Calculated properties

tetragonal CoTe (No. 87) | optB88-vdW | computed band gap 0.00 eV